Computed values

crystal  method  remark  thermochemical threshold energy at 0 K [eV]
gas-phase ion-pair formation e⁻ + Ge(MeCp)2 → Ge(MeCp)⁺ + MeCp⁻ + e⁻  ωB97M-V//ωB97X-D3(BJ)  not checked against measurements  5.92